Crystal & Case & Method & Remark & Electrostatic potential step change (top − bottom, in vacuum) [mV] & Switchable 2D polarization (half the absolute change in out-of-plane dipole moment per unit area) [pC/m] \\
\hline
a bilayer of HfSSe (Se-Hf-S from the bottom) on HfS2 sliding from AbC AcB to AbC BaC stacking & sites lettered from the bottom, anions in capitals, strained to a common lattice & HSE06-D3(BJ) on r2SCAN+rVV10 geometries & not checked against measurements & -77.4 & 0.343 \\
bilayer of boron phosphide on WSSe (S-W-Se from the bottom) sliding from AbA Bc to AbA Ca stacking & anion positions in capital letters, lowest plane first, strained to remove the lattice mismatch & rev-vdW-DF2 & not checked against measurements; only one of the two stackings is stable, so it can't switch & 41.8 & 0.185 \\
an antiparallel bilayer of CdI2-type ZnCl2 sliding from AbC AcB to AbC BaC stacking & sites lettered from the bottom, anions in capitals & HSE06-D3(BJ) on r2SCAN+rVV10 geometries & not checked against measurements & 5.2 & 0.023 \\